DFT results

We ran one-shot HSE06 on r²SCAN+rVV10 orbitals and geometries on a free-standing (001) slab of antipolar orthorhombic (Pbca) HfO2 with 6 cation layers (hkl for a 10.0 × 5.2 × 5.0 Å cell, adsorbate-free, in-plane cell optimized, areas quoted as cleaved) (remark: not checked against measurements; the k-mesh can miss a band edge) and found that its mean IE of the two faces is 7.88 eV, its electron affinity χ (two-surface average) is 2.66 eV and its calculated energy gap (counting any surface states) is 5.2 eV.